First-principles data

Within rev-vdW-DF2, MoCp2 adsorbed on Si-terminated tetragonal MoSi2(112) is found to have a shortest adsorbate-to-substrate Mo–Si bond distance of 2.45 angstrom, a minimum Mo(ads)-Mo(surf) bond distance of 3.21 angstrom, a shortest adsorbate-to-substrate C–Si bond distance of 2.06 angstrom, a max. Mo-C bond length (adsorbate) of 2.56 angstrom and a maximum C-C bond length within the adsorbate of 1.48 angstrom.